{"formula": "IGZO", "sg": "#10", "case": "pair made of Ga-site Al and O-site N, Ga and Zn ordered in rows, charge +2, spin 1/2, on the O site with 2 Ga and 2 Zn at a mean 1.99 Å, about Cs symmetry, nucleus: N with 1 O at 1.37 Å, 1 Al at 1.85 Å and 2 Zn at 2.11 to 2.12 Å, part of the defect and with the most spin", "xc": "hybrid DFT (HSE06)", "smallest-magnitude principal value of the ¹⁴N hyperfine tensor [MHz]": -9.57, "intermediate-magnitude principal value of the ¹⁴N hyperfine tensor [MHz]": -11.0, "¹⁴N HFC tensor principal value of greatest magnitude [MHz]": 74.4, "core contribution to A_iso(¹⁴N) [MHz]": -27.6}
{"formula": "beta-Si3N4", "sg": "P63/m", "case": "C on N's site next to Ge on Si's site, charge 0, spin 1/2, on the N site with 3 Si at a mean 1.73 Å, about Cs symmetry, nucleus: N with 2 Si at 1.72 Å and 1 Ge at 1.82 Å, 3.02 Å from the atom with the most spin, mean of 2 alike", "xc": "hybrid DFT (HSE06)", "smallest-magnitude principal value of the ¹⁴N hyperfine tensor [MHz]": 0.73, "intermediate-magnitude principal value of the ¹⁴N hyperfine tensor [MHz]": 0.79, "¹⁴N HFC tensor principal value of greatest magnitude [MHz]": 2.83, "core contribution to A_iso(¹⁴N) [MHz]": -0.53}